DFT results

Y3Zn9Ga2 (Immm) was studied in r2SCAN meta-GGA, where its real part of the relative permittivity at 633 nm equals -6.4 and its imaginary permittivity ε″ at 633 nm equals 21.
Ni₅Zn (P-62m) was studied in r2SCAN meta-GGA, where its real part of the relative permittivity at 633 nm equals -13 and its imaginary permittivity ε″ at 633 nm equals 18.
antifluorite Rh₂As was studied in r2SCAN meta-GGA, where its real part of the relative permittivity at 633 nm equals 1.5 and its imaginary permittivity ε″ at 633 nm equals 16.
Within r2SCAN meta-GGA, YRhIn (P-62m) is found to have a real part of the relative permittivity at 633 nm of 1.0 and an imaginary permittivity ε″ at 633 nm of 13.
Within r2SCAN meta-GGA, BaSrAu₃ (Cmcm) is found to have a real part of the relative permittivity at 633 nm of -3.1 and an imaginary permittivity ε″ at 633 nm of 11.
Within r2SCAN meta-GGA, EuZrSe₃ (Pnma) is found to have a real part of the relative permittivity at 633 nm of 11 and an imaginary permittivity ε″ at 633 nm of 3.2.
NbNi4Zn5 (P4/mmm) was studied in r2SCAN meta-GGA, where its real part of the relative permittivity at 633 nm equals -6.6 and its imaginary permittivity ε″ at 633 nm equals 14.
Sr₂AgZn₃ (Cm) was studied in r2SCAN meta-GGA, where its real part of the relative permittivity at 633 nm equals -8.4 and its imaginary permittivity ε″ at 633 nm equals 17.